Simulation summary

compound & space group & functional & bulk modulus under hydrostatic loading [GPa] \\
\hline
ZrSeS & Pmn2$_{1}$ & r2SCAN+rVV10 & 27.3 \\
C$_{7}$H$_{7}$Ag$_{2}$BrO$_{8}$S & P$\bar{1}$ & r2SCAN+rVV10 & 23.2 \\
GeVTe$_{3}$ & P$\bar{1}$ & r2SCAN+rVV10 & 20.9 \\
Ba$_{2}$Bi$_{2}$Se$_{5}$ & P$\bar{3}$m1 & r2SCAN+rVV10 & 36.2 \\
LiAgIn2S4 & I-4 & r2SCAN & 47.8 \\
AgAsO$_{2}$ & C2 & r2SCAN & 47.3 \\
LaNbAsO & P4/nmm & r2SCAN & 94.2 \\
Th2S3 & Pnma & r2SCAN & 96.3 \\